Calculated properties

We ran a mean-field microkinetic model on RPBE//rev-vdW-DF2 (worse than guessing on published processes) on Ru thermal ALD on Ru(10-15) with Ru(dmpd)2 as precursor and O2 as co-reactant (doses: 10 Pa for 2 s then 100 Pa for 10 s, with 5 s purges, dmpd: 2,4-dimethylpentadienyl) (remark: this model missed its lab check; every site acts as a step edge in the model; the precursor already loosens a ligand as it lands; the model has no sink for the precursor's carbon, so any that stays limits growth; saturation is unsure, as dense layers rebuild the surface; etching; that may be false, as this functional puts deposition too far uphill; the outcome rests on a by-product's vapour pressure, which is very unsure; etching may be this functional's error) and found that its net growth per cycle (GPC) of Ru at 400 °C is -22000 atoms/nm².